Simulation summary

formula & space group & case & functional & remark & substitution energy [eV] \\
\hline
NbCo3Al2 & #123 & Ga at the Al position (GaAl), 1 in 8 & DFT-HSE06 & doubtful: it includes the strain energy of another functional's geometry & 0.7 \\